{"compound": "ordered Sn0.5Ge0.5O", "space_group": "P21/m, monoclinic", "method": "rev-vdW-DF2", "mean distance from the O site to its 3 nearest neighbours [Å]": 2.062}